First-principles data

crystal; space group; case; functional; remark; result
Cu; Fm-3m; Ti-O pair (Ti on Cu's site and interstitial O), 108-site supercell, 1.82 Å apart, sharing 4 host neighbours, O beside 5 Cu; r2SCAN; not checked against measurements; binding energy (positive for attraction) 1.327 eV
one W atom on free-standing monolayer 1H-MoS2 with two S vacancies, one in each face and as close as they can be, at 4% biaxial tension; -; -; rev-vdW-DF2 on r²SCAN+rVV10 geometries; the same calculation in r2SCAN+rVV10 missed its lab check; "binding energy at the most stable site, relative to the free atom (positive = bound) 6.82 eV; ETS (through-sheet penetration, free atom = 0) -5.02 eV; energy at the most stable site relative to an adatom on the pristine sheet -1.47 eV; transition-state energy for passing through the sheet, relative to an adatom on the pristine sheet 0.33 eV"
one Ta atom on free-standing monolayer 1T-ZrS2 with two S vacancies, one in each face and as close as they can be; -; -; RPBE on r²SCAN+rVV10 geometries; "the same calculation in r2SCAN+rVV10 missed its lab check; includes a lasting relaxation of the sheet; the empty opening is metastable; a lower state that displaces an atom of the sheet isn't counted"; "binding energy at the most stable site, relative to the free atom (positive = bound) 5.56 eV; energy at the most stable site relative to an adatom on the pristine sheet -0.23 eV"
Mo/1H-WSe2 monolayer with one upper-face Se monovacancy (one Mo atom, no substrate); -; -; rev-vdW-DF2 on r²SCAN+rVV10 geometries; the same calculation in r2SCAN+rVV10 missed its lab check; "binding energy at the most stable site, relative to the free atom (positive = bound) 4.21 eV; energy at the most stable site relative to an adatom on the pristine sheet -3.38 eV"
Al; Fm-3m; H-O pair (interstitial H and interstitial O), 108-site supercell, 2.22 Å apart, sharing 2 host neighbours, H beside 4 Al, O beside 4 Al; RPBE on rescaled r²SCAN geometries; "not checked against measurements; takes r2SCAN's k-mesh correction, which is too large for this functional"; binding energy (positive for attraction) 0.108 eV
one Pt adatom on free-standing monolayer 1H-MoS2 with one Mo replaced by Re; -; -; HSE06+rVV10 on r²SCAN+rVV10 geometries; "the same calculation in r2SCAN+rVV10 missed its lab check; a lower state that displaces an atom of the sheet isn't counted"; "binding energy at the most stable site, relative to the free atom (positive = bound) 2.92 eV; energy at the most stable site relative to an adatom on the pristine sheet -0.04 eV"
isolated Sc atom on suspended single-layer h-BN containing a hexavacancy whose 6 edge atoms are each passivated by one H; -; -; r²SCAN+rVV10; this method missed its lab check; "binding energy at the most stable site, relative to the free atom (positive = bound) 0.82 eV; ETS (through-sheet penetration, free atom = 0) -0.26 eV; E_f at the lowest-energy site (μ_Sc = bulk Sc) 3.38 eV; energy of the penetration transition state referenced to bulk Sc 3.94 eV; energy at the most stable site relative to an adatom on the pristine sheet -0.17 eV; transition-state energy for passing through the sheet, relative to an adatom on the pristine sheet 0.39 eV"
lone aluminum atom on a free-standing one-layer h-BN membrane with a 21.8° pentagon/heptagon tilt grain boundary of the N-N bonded type; -; -; RPBE on r²SCAN+rVV10 geometries; the same calculation in r2SCAN+rVV10 missed its lab check; "binding energy at the most stable site, relative to the free atom (positive = bound) 2.13 eV; energy at the most stable site relative to an adatom on the pristine sheet -2.17 eV"
individual Bi atom on free-standing graphene with a pore-6 defect (six atoms of one ring removed) and 6 N substitutionals on the rim sites; -; -; r²SCAN+rVV10; this method missed its lab check; "binding energy at the most stable site, relative to the free atom (positive = bound) 3.98 eV; E_f at the lowest-energy site (μ_Bi = bulk Bi) -1.43 eV; energy at the most stable site relative to an adatom on the pristine sheet -3.80 eV"
one K atom on free-standing monolayer 1H-MoTe2 with two Te vacancies, one in each face and as close as they can be; -; -; RPBE on r²SCAN+rVV10 geometries; the same calculation in r2SCAN+rVV10 missed its lab check; "binding energy at the most stable site, relative to the free atom (positive = bound) 1.74 eV; energy at the most stable site relative to an adatom on the pristine sheet -0.92 eV"
lone Ru atom on a free-standing graphene sheet with a 555777-type double vacancy; -; -; rev-vdW-DF2 on r²SCAN+rVV10 geometries; the same calculation in r2SCAN+rVV10 missed its lab check; "binding energy at the most stable site, relative to the free atom (positive = bound) 3.37 eV; ETS (through-sheet penetration, free atom = 0) -0.40 eV; energy at the most stable site relative to an adatom on the pristine sheet -1.55 eV; transition-state energy for passing through the sheet, relative to an adatom on the pristine sheet 1.42 eV"
single Co atom on unsupported 1H-phase MoSe2 monolayer with one substitutional O at an upper-face Se site; -; -; r²SCAN+rVV10; this method missed its lab check; "binding energy at the most stable site, relative to the free atom (positive = bound) 2.04 eV; ETS (through-sheet penetration, free atom = 0) -0.52 eV; E_f at the lowest-energy site (μ_Co = bulk Co) 2.85 eV; energy of the penetration transition state referenced to bulk Co 4.37 eV; energy at the most stable site relative to an adatom on the pristine sheet -0.04 eV; transition-state energy for passing through the sheet, relative to an adatom on the pristine sheet 1.48 eV"
single K atom on free-standing ML 1H-MoSe2 with a pair of nearest-neighbour vacant Se columns; -; -; RPBE on r²SCAN+rVV10 geometries; the same calculation in r2SCAN+rVV10 missed its lab check; "binding energy at the most stable site, relative to the free atom (positive = bound) 2.25 eV; ETS (through-sheet penetration, free atom = 0) -0.06 eV; energy at the most stable site relative to an adatom on the pristine sheet -1.38 eV; transition-state energy for passing through the sheet, relative to an adatom on the pristine sheet 0.81 eV"
one hafnium atom on free-standing monolayer 1H-MoS2 with one molybdenum vacancy; -; -; RPBE on r²SCAN+rVV10 geometries; the same calculation in r2SCAN+rVV10 missed its lab check; "binding energy at the most stable site, relative to the free atom (positive = bound) 12.81 eV; energy at the most stable site relative to an adatom on the pristine sheet -10.87 eV"
one Li atom on free-standing single-layer trigonal-prismatic (1H) MoS2 with one top-face S vacancy, at 4% biaxial tensile strain; -; -; HSE06+rVV10 on r²SCAN+rVV10 geometries; the same calculation in r2SCAN+rVV10 missed its lab check; "binding energy at the most stable site, relative to the free atom (positive = bound) 3.38 eV; ETS (through-sheet penetration, free atom = 0) -0.24 eV; energy at the most stable site relative to an adatom on the pristine sheet -0.75 eV; transition-state energy for passing through the sheet, relative to an adatom on the pristine sheet 2.39 eV"
one Cd atom on free-standing monolayer h-BN with a divacancy; -; -; HSE06+rVV10 on r²SCAN+rVV10 geometries; the same calculation in r2SCAN+rVV10 missed its lab check; "binding energy at the most stable site, relative to the free atom (positive = bound) 3.92 eV; ETS (through-sheet penetration, free atom = 0) -3.89 eV; energy at the most stable site relative to an adatom on the pristine sheet -3.76 eV; transition-state energy for passing through the sheet, relative to an adatom on the pristine sheet -3.73 eV"
single Sb atom on freestanding pristine monolayer GaS; -; -; RPBE on r²SCAN+rVV10 geometries; the same calculation in r2SCAN+rVV10 missed its lab check; "binding energy at the most stable site, relative to the free atom (positive = bound) -0.09 eV; ETS (through-sheet penetration, free atom = 0) 3.09 eV"
single Cu atom on freestanding pristine monolayer 1T-SnS2; -; -; rev-vdW-DF2 on r²SCAN+rVV10 geometries; the same calculation in r2SCAN+rVV10 missed its lab check; "binding energy at the most stable site, relative to the free atom (positive = bound) 2.86 eV; ETS (through-sheet penetration, free atom = 0) -0.79 eV"
one W atom on free-standing monolayer 1H-WSe2 with one Se vacancy in the upper face; -; -; HSE06+rVV10 on r²SCAN+rVV10 geometries; the same calculation in r2SCAN+rVV10 missed its lab check; "binding energy at the most stable site, relative to the free atom (positive = bound) 4.94 eV; ETS (through-sheet penetration, free atom = 0) -0.94 eV; energy at the most stable site relative to an adatom on the pristine sheet -3.77 eV; transition-state energy for passing through the sheet, relative to an adatom on the pristine sheet 0.23 eV"
single Co adatom on free-standing pristine monolayer 1H-WSe2 under 2% biaxial tensile strain; -; -; HSE06+rVV10 on r²SCAN+rVV10 geometries; the same calculation in r2SCAN+rVV10 missed its lab check; "binding energy at the most stable site, relative to the free atom (positive = bound) 1.17 eV; ETS (through-sheet penetration, free atom = 0) -0.08 eV"
single K atom on freestanding pristine monolayer 1T-TiS2; -; -; RPBE on r²SCAN+rVV10 geometries; the same calculation in r2SCAN+rVV10 missed its lab check; "binding energy at the most stable site, relative to the free atom (positive = bound) 2.89 eV; ETS (through-sheet penetration, free atom = 0) 2.64 eV"
one Ca atom on suspended single-layer h-BN with a double vacancy; -; -; HSE06+rVV10 on r²SCAN+rVV10 geometries; the same calculation in r2SCAN+rVV10 missed its lab check; "binding energy at the most stable site, relative to the free atom (positive = bound) 6.69 eV; ETS (through-sheet penetration, free atom = 0) -4.45 eV; energy at the most stable site relative to an adatom on the pristine sheet -6.47 eV; transition-state energy for passing through the sheet, relative to an adatom on the pristine sheet -4.23 eV"
one Na adatom on free-standing monolayer 1H-MoS2 carrying a columnar O double substitution of S; -; -; RPBE on r²SCAN+rVV10 geometries; the same calculation in r2SCAN+rVV10 missed its lab check; "binding energy at the most stable site, relative to the free atom (positive = bound) 1.24 eV; ETS (through-sheet penetration, free atom = 0) 5.98 eV; energy at the most stable site relative to an adatom on the pristine sheet -0.37 eV; transition-state energy for passing through the sheet, relative to an adatom on the pristine sheet 6.85 eV"